compound; system; functional; remark; energy referenced to the polar Pca21 film [meV per formula unit]
ZrO2:Ce (12.5 cat%) in the monoclinic P21/c phase; on a (001) polar-phase template at 0% epitaxial strain, in its own energetically favored orientation, one Zr28Ce4O64 quasirandom configuration; r²SCAN+rVV10; not checked against measurements; -3.0
monoclinic (P21/c) HfO2 with Al on 12.5% of the cation sites and compensating vacancies on 3.12% of the O sites; clamped to the polar phase's (001) plane at +2% biaxial strain, in its own lowest orientation, one quasi-random Hf28Al4O62 cell; GGA-PBEsol; "not checked against measurements; a more distorted form of the stress-free polar phase is lower"; -80.8
t-phase Hf0.5Zr0.5O2 (P42/nmc) with 3.12% Sr (cation-site basis) and 1.56% compensating O vacancies (O-site basis); on a (111) polar-phase template at +3% epitaxial strain, in its own energetically favored orientation, one Zr16Hf15SrO63 quasirandom configuration; GGA-PBEsol; "the same calculation in r2SCAN+rVV10 missed its lab check; the tetragonal cell is distorted, and is tetragonal only on average"; -6.3
antipolar orthorhombic (Pbca) HfO2 with Y on 6.25% of the cation sites and compensating vacancies on 1.56% of the O sites; clamped to the polar phase's (001) plane at +1% biaxial strain, in its own lowest orientation, one quasi-random Hf30Y2O63 cell; r²SCAN; not checked against measurements; -14.2
ZrO2 (T phase, P42/nmc symmetry); in-plane lattice fixed to the polar phase's (011) plane at -2% biaxial strain, most stable orientation of this phase; r²SCAN+rVV10; this method missed its lab check; 10.3
antipolar orthorhombic (Pbca) HfO2 with Sc on 6.25% of the cation sites and compensating vacancies on 1.56% of the O sites; clamped to the polar phase's (001) plane at +3% biaxial strain, in its own lowest orientation, one quasi-random Hf30Sc2O63 cell; LDA; not checked against measurements; -35.3
polar orthorhombic (Pca21) HfO2 with Gd on 6.25% of the cation sites and compensating vacancies on 1.56% of the O sites; on a (001) polar-phase template at +2% epitaxial strain, in its own energetically favored orientation, one Hf30Gd2O63 quasirandom configuration; GGA-PBEsol; not checked against measurements; -14.3
t-phase ZrO2 (P42/nmc) with 6.25% Ga (cation-site basis) and 1.56% compensating O vacancies (O-site basis); on a (001) polar-phase template at -2% epitaxial strain, in its own energetically favored orientation, one Zr30Ga2O63 quasirandom configuration; GGA-PBEsol; the same calculation in r2SCAN+rVV10 missed its lab check; -14.0
m-phase ZrO2 (P21/c), uncompensated V_O site fraction 3.12%; epitaxially constrained to the polar phase's 0% biaxially strained (111) plane, in its own most stable orientation, Zr32O62 cell; HSE06 on r²SCAN+rVV10 geometries; "not checked against measurements; the monoclinic phase is strongly distorted"; 23.5